{"formula": "TiGe", "sg": "P2₁3, cubic", "xc": "r2SCAN", "magnetic moment [μB per atom]": 0.00}
{"formula": "Tl₂GaAlTe₄", "sg": "I4̄2m, tetragonal", "case": "(310)-oriented surface", "xc": "r2SCAN+rVV10", "surface energy σ [J/m2]": 0.39}
{"formula": "Tb₄WGa₁₂", "sg": "Im3̄m, cubic", "xc": "r2SCAN", "shear modulus G [GPa]": 48, "Young's modulus [GPa]": 122}
{"formula": "CaCoB₂", "sg": "Pnma, orthorhombic", "xc": "r2SCAN", "highest magnetic moment on any atom [Bohr magnetons]": 0.93, "magnetization [T]": 0.25, "unsigned degree of spin polarisation at EF [%]": 95, "ferromagnetic stabilization energy relative to the lowest competing magnetic order [meV per magnetic atom]": 13}
{"formula": "LuIr₄B₄", "sg": "I4₁/acd, tetragonal", "case": "(100)-oriented surface", "xc": "r2SCAN", "adsorption energy of the undissociated CH₄ molecule with the r²SCAN meta-GGA [eV]": -0.44}
{"formula": "Ir₂AsP₃", "sg": "P2₁, monoclinic", "xc": "r2SCAN+rVV10", "theoretical band-gap energy [eV]": 0.86}
{"formula": "CdScHf2N2", "sg": "P63/mmc", "xc": "r2SCAN", "bulk elastic modulus [GPa]": 157}
{"formula": "tetragonal thallium indium telluride", "xc": "the study of doping limits (r2SCAN, against HSE06's band edges)", "p-type doping limit relative to the valence band maximum [eV]": -0.31, "CBM energy minus n-type Fermi-level pinning energy [eV]": -0.08}
{"formula": "NaLiF₂", "sg": "P4/mmm, tetragonal", "xc": "HSE06", "theoretical minimum direct band gap [eV]": 9.50}
{"formula": "HfIrAs", "sg": "P6̄2m, hexagonal", "case": "(213̄1)-oriented surface", "xc": "r2SCAN", "surface energy σ [J/m2]": 1.17}
{"formula": "GeSb₆", "sg": "R3̄m, rhombohedral", "xc": "r2SCAN+rVV10", "D_calc [g/cm3]": 6.96, "cohesive energy per atom [eV per atom]": 2.88, "DOS at the Fermi level [per eV per atom]": 0.474}
{"formula": "KGaTe₂", "sg": "I4/mcm, tetragonal", "xc": "r2SCAN", "formation enthalpy [eV per atom]": -0.85}
{"formula": "Cs2HfO3", "sg": "Cmce", "xc": "r2SCAN+rVV10", "shear modulus G [GPa]": 13, "Young's modulus [GPa]": 33}
{"formula": "La₅YTi₆Sb₆O₃₆", "sg": "C2, monoclinic", "xc": "HSE06", "formation enthalpy [eV per atom]": -2.70}
{"formula": "S3O7", "sg": "P1", "xc": "HSE06", "theoretical minimum direct band gap [eV]": 5.16}
{"formula": "Sc₁₆Pt₇Ge₈", "sg": "P1, triclinic", "case": "Hᵢ", "xc": "r2SCAN", "interstitial hydrogen binding energy [eV]": 1.06, "effective volume of one added hydrogen atom [Å³]": -0.1, "net cell magnetic moment change ΔM for one added H atom [Bohr magnetons]": -0.99}
{"formula": "CsY₁₄Ni₇Si₇Cl₁₄", "sg": "P6̄, hexagonal", "xc": "r2SCAN+rVV10", "D_calc [g/cm3]": 3.53, "formation energy with respect to competing phases [meV per atom]": -40, "cohesive energy per atom [eV per atom]": 5.14, "DOS at the Fermi level [per eV per atom]": 0.39}
{"formula": "TaNi₁₃Pd₂Al₄", "sg": "P4/mmm, tetragonal", "xc": "r2SCAN", "bulk elastic modulus [GPa]": 206}
{"formula": "Ba₂CeN₂", "sg": "C2/m, monoclinic", "xc": "r2SCAN+rVV10", "magnetic moment [μB per atom]": 0.00}
{"formula": "Li₄CaAs₂", "sg": "R3̄m, rhombohedral", "xc": "r2SCAN+rVV10", "bulk elastic modulus [GPa]": 43}
{"formula": "ZnSc₅GaAl₄O₁₆", "sg": "P2/m, monoclinic", "xc": "r2SCAN", "theoretical band-gap energy [eV]": 3.57}
{"formula": "Mg₂P₂Se₆", "sg": "R3̄, rhombohedral", "case": "Si_P", "xc": "the study of a defect (r2SCAN+rVV10, against HSE06's band edges)", "formation energy of the defect with the Fermi level at mid-gap, under growth conditions that favour it [eV]": 0.08}
{"formula": "ZnBeTe₂", "sg": "I4̄2d, tetragonal", "xc": "HSE06", "theoretical minimum direct band gap [eV]": 2.87, "theoretical fundamental gap including spin–orbit effects [eV]": 2.49}
{"formula": "Ga₂TeSe", "sg": "P6₃mc, hexagonal", "xc": "HSE06+D3", "average volume per atom [Å3/atom]": 26.3}
{"formula": "NiSnO3", "sg": "R3c", "xc": "r2SCAN+U", "theoretical band-gap energy [eV]": 2.05}
{"formula": "SiAsS", "sg": "Pnna, orthorhombic", "case": "anion: S", "xc": "HSE06+D3", "hydrolysis energy (forming H₂S) [eV per H₂O]": -1.21}
{"formula": "zinc-blende magnesium monosulfide", "xc": "r2SCAN, without spin-orbit coupling, over all directions", "average electron effective mass [m_0]": 0.29}
{"formula": "In₂SiSe₄", "sg": "I222, orthorhombic", "xc": "r2SCAN+rVV10", "formation enthalpy [eV per atom]": -0.53}
{"formula": "YHf₂ZrN₄", "sg": "P6₃/mmc, hexagonal", "case": "(101̄0)-oriented surface", "xc": "r2SCAN", "surface energy σ [J/m2]": 1.89}
{"formula": "CoCuAl2", "sg": "Cmme", "xc": "r2SCAN", "D_calc [g/cm3]": 6.03, "formation energy with respect to competing phases [meV per atom]": 49, "cohesive energy per atom [eV per atom]": 4.30, "DOS at the Fermi level [per eV per atom]": 0.10}
{"formula": "CrTiMoO8", "sg": "P21/m", "case": "(001) surface", "xc": "r2SCAN+rVV10", "semilocal IP [eV]": 8.90, "semilocal EA [eV]": 6.78}
{"formula": "Y4Al3Cr3F30", "sg": "R-3", "xc": "r2SCAN", "remark": "the magnetic order is undecided", "magnetic moment [μB per atom]": 0.07}